Calculated properties

- YScAlN3 in P3m1: r²SCAN+D3(BJ) formation energy per atom -1.77 eV atom⁻¹
- ordered Sn₀.₅Ge₀.₅Se in Pmn2₁: r²SCAN+rVV10 (remark: doubtful: it includes the strain energy of another functional's geometry) formation energy per atom -0.34 eV atom⁻¹
- yttrium niobate in P4̄m2: GGA-PBEsol formation energy per atom -3.06 eV atom⁻¹
- Hf1 Se4 V1 in Pc: SCAN (remark: doubtful: it includes the strain energy of another functional's geometry) formation energy per atom -0.94 eV atom⁻¹
- Ge1 Mn1 Ni3 O7 in P6₃: PBE+U formation energy per atom -1.61 eV atom⁻¹
- titanium orthosilicate in Cmmm: r²SCAN (remark: doubtful: it includes the strain energy of another functional's geometry) formation energy per atom -2.98 eV atom⁻¹
- O8 Ta1 W2 in Cmmm: GGA-PBE formation energy per atom -2.31 eV atom⁻¹
- Se8 Ta3 V1, two-dimensional crystal: LDA formation energy per atom -0.74 eV atom⁻¹